{"compound": "NaAg₂AcCl₆", "space_group": "R3", "method": "r²SCAN+rVV10", "ΔE(VB1–VB2) [eV]": 0.00}
{"compound": "Rb3NbF8", "space_group": "P63mc", "method": "r2SCAN meta-GGA", "ΔE(VB1–VB2) [eV]": 0.28}
{"compound": "Al₅P₃Se₃", "space_group": "Pmm2", "method": "r2SCAN meta-GGA", "ΔE(VB1–VB2) [eV]": 0.96}
{"compound": "Rb₂Er₂HfTe₆", "space_group": "C2/m", "method": "r²SCAN+rVV10", "ΔE(VB1–VB2) [eV]": 0.00}